Calculated properties

1. P63mc BeO(11-20) on I-43d Bi4Si3O12(100): r²SCAN+rVV10 with HSE06 band edges (remark: this method missed its lab check) conduction band step from Bi₄Si₃O₁₂ to BeO 4.20 eV
2. BiF₃(010)/Ca₄As₂O(001) heterojunction: r²SCAN+rVV10 with HSE06 band edges (remark: this method missed its lab check) conduction band step from Ca₄As₂O to BiF₃ -1.07 eV